Calculated properties

Calculations on S substituting for Al at the Σ3 (112)[1-10] symmetric tilt grain boundary in CsCl-type RuAl (one solute atom per 0.87 nm²) with PBEsol (remark: not checked against measurements) yield an E$_{seg}$ at the most stable segregation site, relative to a substitutional site in bulk RuAl (negative if bound) of -0.25 eV.